Pb2SeTe, sheet, on the lattice of Sn2SeTe
functional: sX-LDA
optical absorption of the free-standing film at λ = 589 nm: 25.47 %
optical absorption of the free-standing film at λ = 193 nm: 6.702 %

Mo₂S₂SeTe, two-dimensional (2D) nanosheet
functional: r²SCAN
remark: doubtful: two programs disagree under PBEsol
optical absorption of the free-standing film at λ = 589 nm: 8.750 %
optical absorption of the free-standing film at λ = 193 nm: 12.90 %

ordered SnSe₀.₅Te₀.₅, two-dimensional (2D) nanosheet
functional: evGW0@r2SCAN
optical absorption of the free-standing film at λ = 589 nm: 32.22 %
optical absorption of the free-standing film at λ = 193 nm: 8.983 %

ordered CdSe₀.₅Te₀.₅, two-dimensional (2D) nanosheet
functional: PBEsol
optical absorption of the free-standing film at λ = 589 nm: 5.671 %
optical absorption of the free-standing film at λ = 193 nm: 10.36 %